Simulation summary

| crystal | symmetry | system | method | result |
|---|---|---|---|---|
| HfNb₂CN₂ | P3̄m1 | neutral niobium vacancy (V_Nb), vs. pure elements, 24 atoms/cell | GGA-PBEsol | defect formation enthalpy ΔH_f 2.62 eV |
| ordered Ta₀.₅Nb₀.₅C | R3̄m | (112̄0) surface, 6.3 Å thick film | LDA | workfunction 4.41 eV |
| CuAlSi₂O₆ | C2/c | substitutional germanium impurity at the aluminum site (Ge_Al), 1-in-4 replacement | SevenNet-0 (machine-learned potential) | substitution energy 4.74 eV |
| In₅Sn | C2/m | - | GGA-PBEsol | minimum interatomic distance 3.240 Å |